DFT results

DFT-r2SCAN run on BaIn₂ intermetallic (space group Imma), (011) surface plane finished: adsorption energy of H by r2SCAN = -0.24 eV, adsorption energy of O by r2SCAN = -0.93 eV, adsorption energy of H less that of O by r2SCAN = 0.68 eV
DFT-r2SCAN run on MnFe₂Co₃ intermetallic (space group P4/mmm), (001) surface plane finished: adsorption energy of H by r2SCAN = -0.52 eV, adsorption energy of S by r2SCAN = -3.09 eV, adsorption energy of H less that of S by r2SCAN = 2.57 eV
DFT-r2SCAN run on zirconium gallium antimonide Zr₂GaSb₃ (space group P4̄m2), (001) surface plane finished: adsorption energy of H by r2SCAN = 0.01 eV
DFT-r2SCAN run on iron cobalt germanide FeCo₂Ge₂ (space group Pmma), (001) surface plane finished: adsorption energy of H by r2SCAN = -0.79 eV, adsorption energy of N by r2SCAN = 0.21 eV, adsorption energy of H less that of N by r2SCAN = -1.01 eV
DFT-r2SCAN run on hafnium selenide Hf₃Se₄ (space group P6₃/m), (101̄0) surface plane finished: adsorption energy of H by r2SCAN = -1.49 eV
DFT-r2SCAN run on NiAs-type NiTe (space group P63/mmc), (10-10) surface, slab: large finished: adsorption energy of H by r2SCAN = -0.27 eV, adsorption energy of S by r2SCAN = -0.25 eV, adsorption energy of H less that of S by r2SCAN = -0.02 eV
DFT-r2SCAN run on eta-W₄Ni₂C, (111) surface plane finished: adsorption energy of H by r2SCAN = -0.92 eV
DFT-r2SCAN run on Cu3Au-type Pd₃Sn, (111) surface plane, slab: large finished: adsorption energy of H by r2SCAN = -0.70 eV
DFT-r2SCAN run on tantalum nickel germanide TaNiGe (space group Pnma), (112) surface plane, slab: large finished: adsorption energy of H by r2SCAN = -1.13 eV, adsorption energy of N by r2SCAN = -2.31 eV, adsorption energy of H less that of N by r2SCAN = 1.18 eV
DFT-r2SCAN run on Fe₂CoPt₅ intermetallic (space group Pbam), (041) surface plane finished: adsorption energy of H by r2SCAN = -0.56 eV, adsorption energy of OOH by r2SCAN = 3.534 eV, adsorption energy of H less that of OOH by r2SCAN = -4.09 eV
DFT-r2SCAN run on Hf₃Pd₃Al₂ intermetallic (space group C2/m), (001) surface plane, slab: large finished: adsorption energy of H by r2SCAN = -0.53 eV, adsorption energy of N by r2SCAN = -2.20 eV, adsorption energy of H less that of N by r2SCAN = 1.67 eV
DFT-r2SCAN run on manganese cobalt phosphide MnCoP₂ (space group Pmc2₁), (110) surface plane finished: adsorption energy of H by r2SCAN = -0.21 eV, adsorption energy of CH3 by r2SCAN = 0.26 eV, adsorption energy of H less that of CH3 by r2SCAN = -0.47 eV
DFT-r2SCAN run on manganese germanide Mn₁₁Ge₈ (space group Pnma), (100) surface plane finished: adsorption energy of H by r2SCAN = -0.58 eV, adsorption energy of Cl by r2SCAN = -1.77 eV, adsorption energy of H less that of Cl by r2SCAN = 1.19 eV
DFT-r2SCAN run on MnP-type PdGe (space group Pnma), (011) surface finished: adsorption energy of H by r2SCAN = -0.164 eV, adsorption energy of CO by r2SCAN = -0.56 eV, adsorption energy of H less that of CO by r2SCAN = 0.39 eV
DFT-r2SCAN run on Pt₁₅AlSn₄ intermetallic (space group P4/mmm), (115) surface plane finished: adsorption energy of H by r2SCAN = -0.75 eV, adsorption energy of OH by r2SCAN = -0.30 eV, adsorption energy of H less that of OH by r2SCAN = -0.45 eV
DFT-r2SCAN run on bismuth telluride BiTe (space group P3̄m1), (0001) surface plane finished: adsorption energy of H by r2SCAN = 1.11 eV
DFT-r2SCAN run on manganese germanide Mn₁₂Ge₅ (space group I4/m), (110) surface plane, slab: large finished: adsorption energy of H by r2SCAN = -0.56 eV, adsorption energy of N by r2SCAN = -0.97 eV, adsorption energy of H less that of N by r2SCAN = 0.413 eV
DFT-r2SCAN run on D022-TiGa3 (space group I4/mmm), (112) surface finished: adsorption energy of H by r2SCAN = -0.21 eV, adsorption energy of S by r2SCAN = -1.80 eV, adsorption energy of H less that of S by r2SCAN = 1.58 eV
DFT-r2SCAN run on Hf₃Pd₅ intermetallic (space group P4/mmm), (110) surface plane finished: adsorption energy of H by r2SCAN = -0.93 eV, adsorption energy of S by r2SCAN = -3.02 eV, adsorption energy of H less that of S by r2SCAN = 2.09 eV
DFT-r2SCAN run on vanadium oxide V₃O₇ (space group I4/mmm), (110) surface plane finished: adsorption energy of H by r2SCAN = -0.88 eV, adsorption energy of S by r2SCAN = 1.18 eV, adsorption energy of H less that of S by r2SCAN = -2.06 eV
DFT-r2SCAN run on Ti2AlSi3 (space group Amm2), (001) surface finished: adsorption energy of H by r2SCAN = 0.23 eV, adsorption energy of OH by r2SCAN = -0.385 eV, adsorption energy of H less that of OH by r2SCAN = 0.62 eV
DFT-r2SCAN run on NbRu₂Pt intermetallic (space group P4/mmm), (111) surface plane finished: adsorption energy of H by r2SCAN = -0.99 eV, adsorption energy of S by r2SCAN = -2.84 eV, adsorption energy of H less that of S by r2SCAN = 1.85 eV
DFT-r2SCAN run on niobium palladium germanide NbPdGe (space group Pnma), (210) surface plane finished: adsorption energy of H by r2SCAN = -0.67 eV, adsorption energy of S by r2SCAN = -1.825 eV, adsorption energy of H less that of S by r2SCAN = 1.15 eV
DFT-r2SCAN run on ScZr3N4 (space group Pm-3m), (100) surface finished: adsorption energy of H by r2SCAN = -0.37 eV, adsorption energy of OH by r2SCAN = -1.871 eV, adsorption energy of H less that of OH by r2SCAN = 1.50 eV
DFT-r2SCAN run on zirconium zinc oxide Zr₄Zn₂O (space group Fd3̄m), (111) surface plane, slab: large finished: adsorption energy of H by r2SCAN = -1.36 eV
DFT-r2SCAN run on tin vanadium oxide SnVO₂ (space group R3̄m), (0001) surface plane finished: adsorption energy of H by r2SCAN = -0.32 eV
DFT-r2SCAN run on TiNiSi-type MnNiSi, (210) surface plane finished: adsorption energy of H by r2SCAN = -0.70 eV, adsorption energy of CH3 by r2SCAN = 0.73 eV, adsorption energy of H less that of CH3 by r2SCAN = -1.43 eV
DFT-r2SCAN run on V4GaGeC2 (space group P-6m2), (10-10) surface, slab: large finished: adsorption energy of H by r2SCAN = -0.39 eV, adsorption energy of N by r2SCAN = -1.11 eV, adsorption energy of H less that of N by r2SCAN = 0.72 eV
DFT-r2SCAN run on barium nickel phosphide BaNi₁₀P₆ (space group Pnma), (210) surface plane finished: adsorption energy of H by r2SCAN = -0.673 eV
DFT-r2SCAN run on Ti₂Co₃Pt₃ intermetallic (space group Pmmm), (001) surface plane finished: adsorption energy of H by r2SCAN = -0.67 eV
DFT-r2SCAN run on bismuth cobalt oxide BiCo₂O₆ (space group P3̄1m), (112̄2) surface plane finished: adsorption energy of H by r2SCAN = -2.19 eV, adsorption energy of CH3 by r2SCAN = -0.96 eV, adsorption energy of H less that of CH3 by r2SCAN = -1.23 eV
DFT-r2SCAN run on UCoGa₅ intermetallic (space group P4/mmm), (112) surface plane finished: adsorption energy of H by r2SCAN = -0.45 eV, adsorption energy of N by r2SCAN = -1.05 eV, adsorption energy of H less that of N by r2SCAN = 0.60 eV